Computed values

PtAl₂ (Fm-3m, cubic), N interstitial (Nᵢ), most stable site, N taken from NH3 with release of H2 by r²SCAN+rVV10 on rescaled r²SCAN geometries (remark: not checked against measurements; the lowest interstitial has a host atom off its site, which may take a high barrier to reach; in the undisturbed crystal it would dissolve less, bind to vacancies much more strongly and perhaps move faster) -> solution energy (without zero-point energy) 1.16 eV, solution energy (with zero-point energy from r2SCAN) 0.72 eV
interstitial Ta in amorphous Ta₃₆Si₁₄N₅₀, relaxed from the largest voids, mean over sites by PBEsol on r²SCAN geometries (remark: not checked against measurements; a learned potential made the glass; an estimate, as the glass settled further at some sites; the glass settled further at some sites) -> solution energy (against bulk Ta) -0.75 eV
non-crystalline Sc₂O₃, one Ar atom, at one cell's lowest site, centred 1.22 Å from the nearest atom of the undisturbed glass, closest contact Ar to O 2.65 Å by r²SCAN on r²SCAN+rVV10 geometries (remark: not checked against measurements; a learned potential made the glass; bonds of the glass change) -> solution energy (from the free gas, negative if bound) 2.24 eV
NiSi (Pnma, orthorhombic), Hf substitutional on Ni (Hf_Ni), rich limits set by the pure elements or spontaneous vacancies, ignoring other compounds by r²SCAN (remark: not checked against measurements) -> solution energy (Ni-rich, Hf from bulk Hf) 2.36 eV, solution energy (Si-rich, Hf from bulk Hf) 1.41 eV
CoSi₂ (Fm-3m, cubic), H interstitial (Hᵢ), most stable site, H taken from H2 gas by r²SCAN+rVV10 on rescaled r²SCAN geometries (remark: not checked against measurements) -> solution energy (without zero-point energy) 0.87 eV, solution energy (with zero-point energy from r2SCAN) 0.94 eV
interstitial Ge in amorphous Zr₂Al₂O₇, charge +2, Fermi level at mid-gap, mean over cells' lowest sites by HSE06 on r²SCAN geometries (remark: not checked against measurements; a learned potential made the glass) -> solution energy (against a free Ge atom) -2.95 eV
TaB2 (P6/mmm), Si on B's site by r²SCAN (remark: not checked against measurements; the ideal crystal is unstable in this method) -> solution energy (against bulk Si and bulk B) 3.70 eV
Nb₄N₃ (I4/mmm, tetragonal), Os substitutional on N (Os_N), the lowest of the inequivalent sites, rich limits set by the pure elements or spontaneous vacancies, ignoring other compounds by optB86b-vdW on r²SCAN geometries (remark: not checked against measurements) -> solution energy (Nb-rich, Os from bulk Os) 5.57 eV, solution energy (N-rich, Os from bulk Os) 8.25 eV
WN (Pm-3m, cubic), Os substitutional on N (Os_N) by RPBE on r²SCAN geometries (remark: not checked against measurements) -> solution energy (against bulk Os and N2) 2.97 eV
Ti2AlN (P63/mmc), F trapped at a vacancy of Al, F next to 3 Ti, including the vacancy's formation, F taken from HF with release of H2, removed Al referred to the pure element by RPBE on rescaled r²SCAN geometries (remark: not checked against measurements) -> solution energy (without zero-point energy) 1.69 eV, solution energy (with zero-point energy from r2SCAN) 1.65 eV
Mo₃Al (Pm-3n, cubic), Ga substitutional on Al (Ga_Al), rich limits set by the pure elements or spontaneous vacancies, ignoring other compounds by PBEsol on r²SCAN geometries (remark: not checked against measurements) -> solution energy (Mo-rich, Ga from bulk Ga) -0.79 eV, solution energy (Al-rich, Ga from bulk Ga) 0.17 eV
Ti₃SiC₂ (P6₃/mmc, hexagonal), Sc substitutional on Si (Sc_Si) by PBEsol on r²SCAN geometries (remark: not checked against measurements) -> solution energy (against bulk Sc and bulk Si) 1.65 eV
Ru2Al3 (I4/mmm), Sn on Ru's site by PBEsol on r²SCAN geometries (remark: not checked against measurements) -> solution energy (against bulk Sn and bulk Ru) 2.55 eV
Ta4N5 (I4/m), Ca on Ta's site, rich limits set by the pure elements or spontaneous vacancies, ignoring other compounds by RPBE on r²SCAN geometries (remark: not checked against measurements) -> solution energy (Ta-rich, Ca from bulk Ca) 0.71 eV, solution energy (N-rich, Ca from bulk Ca) -1.06 eV
additional cobalt atom in an amorphous Si-rich SiN:H matrix with 13 atomic percent hydrogen, charge +3, Fermi level at mid-gap, mean over cells' lowest sites by r²SCAN (remark: not checked against measurements; the glass is a bond-switching model; charge or spin leaves the guest in some cells; an electronic state is unsure) -> solution energy (against bulk Co) 4.96 eV, solution energy (against a free Co atom) 0.33 eV
WC (P-6m2, hexagonal), V_C–S complex, S next to 6 W and 8 C, including the vacancy's formation, S taken from S2 gas, removed C referred to the pure element by PBEsol on rescaled r²SCAN geometries (remark: not checked against measurements) -> solution energy (without zero-point energy) -0.11 eV, solution energy (with zero-point energy from r2SCAN) -0.04 eV
NbSi₂ (P6₂22, hexagonal), Y substitutional on Si (Y_Si), rich limits set by the pure elements or spontaneous vacancies, ignoring other compounds by PBEsol on r²SCAN geometries (remark: not checked against measurements) -> solution energy (Nb-rich, Y from bulk Y) 1.98 eV, solution energy (Si-rich, Y from bulk Y) 2.97 eV
RuTi (Pm-3m), K on Ti's site, rich limits set by the pure elements or spontaneous vacancies, ignoring other compounds by PBEsol on r²SCAN geometries (remark: not checked against measurements; may not be converged with the cell's size) -> solution energy (Ru-rich, K from bulk K) 5.10 eV, solution energy (Ti-rich, K from bulk K) 6.61 eV
amorphous ZrO2, one triplet O2 molecule, at one cell's lowest site, centred 2.18 Å from the nearest atom of the undisturbed glass, closest contact O to O 2.39 Å by PBE0-D3(BJ) on r²SCAN+rVV10 geometries (remark: not checked against measurements; a learned potential made the glass; the search can miss sites where the gas takes an electron or reacts) -> solution energy (from the free gas, negative if bound) 1.10 eV
Ta₂C (P-3m1, trigonal), V_Ta–O complex, O next to 5 Ta and 1 C, host C displaced off the lattice sites, including the vacancy's formation, O taken from H2O with release of H2, removed Ta referred to the pure element by PBEsol on rescaled r²SCAN geometries (remark: not checked against measurements) -> solution energy (without zero-point energy) 4.33 eV, solution energy (with zero-point energy from r2SCAN) 4.12 eV
ZrSi₂ (Cmcm, orthorhombic), Sb substitutional on Zr (Sb_Zr), rich limits set by the pure elements or spontaneous vacancies, ignoring other compounds by r²SCAN (remark: not checked against measurements) -> solution energy (Zr-rich, Sb from bulk Sb) 4.97 eV, solution energy (Si-rich, Sb from bulk Sb) 3.39 eV
interstitial Mo in amorphous Ta₃N₅, charge +2, Fermi level at mid-gap, mean over cells' lowest sites by HSE06 on r²SCAN geometries (remark: not checked against measurements; a learned potential made the glass) -> solution energy (against a free Mo atom) -6.98 eV
NbAl3 (I4/mmm), Y on Nb's site by r²SCAN (remark: not checked against measurements) -> solution energy (against bulk Y and bulk Nb) 1.54 eV
MoN (Pnma), interstitial Br, most stable site, Br taken from HBr with release of H2 by RPBE on rescaled r²SCAN geometries (remark: not checked against measurements; the defect's cell may have distorted, which slightly raises its energy; the small cell strains the interstitial, raising its energy) -> solution energy (without zero-point energy) 8.50 eV, solution energy (with zero-point energy from r2SCAN) 8.53 eV
Mo₃Si (Pm-3n, cubic), Cl interstitial (Clᵢ), most stable site, Cl taken from HCl with release of H2 by r²SCAN+rVV10 on rescaled r²SCAN geometries (remark: not checked against measurements) -> solution energy (without zero-point energy) 8.48 eV, solution energy (with zero-point energy from r2SCAN) 8.50 eV
Ni₃Si (Pm-3m, cubic), V_Ni–S complex, S next to 11 Ni and 1 Si, one Si atom moved from its own site to a site of Ni, including the vacancy's formation, S taken from S2 gas, removed Ni referred to the pure element by r²SCAN (remark: not checked against measurements) -> solution energy (without zero-point energy) 1.62 eV, solution energy (with zero-point energy) 1.63 eV
amorphous HfO2, one triplet O2 molecule, at one cell's lowest site, centred 2.2 Å from the nearest atom of the undisturbed glass, closest contact O to O 2.45 Å by r²SCAN on r²SCAN+rVV10 geometries (remark: not checked against measurements; a learned potential made the glass; the search can miss sites where the gas takes an electron or reacts) -> solution energy (from the free gas, negative if bound) 1.24 eV
Pd₂Si (P-62m, hexagonal), Li substitutional on Pd (Li_Pd), the lowest of the inequivalent sites, rich limits set by the pure elements or spontaneous vacancies, ignoring other compounds by r²SCAN (remark: not checked against measurements) -> solution energy (Pd-rich, Li from bulk Li) -0.05 eV, solution energy (Si-rich, Li from bulk Li) -1.08 eV
MoC (P-6m2, hexagonal), Bi substitutional on Mo (Bi_Mo), rich limits set by the pure elements or spontaneous vacancies, ignoring other compounds by RPBE on r²SCAN geometries (remark: not checked against measurements) -> solution energy (Mo-rich, Bi from bulk Bi) 7.56 eV, solution energy (C-rich, Bi from bulk Bi) 7.19 eV
HfN (Fm-3m, cubic), V_Hf–Cl complex, Cl next to 6 N and 4 Hf, including the vacancy's formation, Cl taken from Cl2 gas, removed Hf referred to the pure element by r²SCAN (remark: not checked against measurements) -> solution energy (without zero-point energy) 4.75 eV, solution energy (with zero-point energy) 4.79 eV
Mo₂N (I4₁/amd, tetragonal), Li interstitial (Liᵢ) by RPBE on r²SCAN geometries (remark: not checked against measurements; the host's order may not be its lowest; the perfect host can distort, which makes this less sure) -> solution energy (against bulk Li) 3.10 eV
TaN (P-62m, hexagonal), P interstitial (Pᵢ), most stable site, P taken from P2 gas by PBEsol on rescaled r²SCAN geometries (remark: not checked against measurements; the small cell strains the interstitial, raising its energy) -> solution energy (without zero-point energy) 3.55 eV, solution energy (with zero-point energy from r2SCAN) 3.62 eV